First-principles data

crystal	theory	remark	log10 of the forward rate constant in s⁻¹ (200 °C)	log10 of the forward rate constant in s⁻¹ (300 °C)	log10 of the forward rate constant in s⁻¹ (400 °C)	log10 of the backward rate constant in s⁻¹ (300 °C, per site at unit coverages)
reaction RuO(Cp)* → Ru(Cp)* + O* on Ru(10-11)	harmonic transition-state theory on optB88-vdW//rev-vdW-DF2	the same calculation in rev-vdW-DF2 missed its lab check on barriers	11.2	11.5	11.7	6.5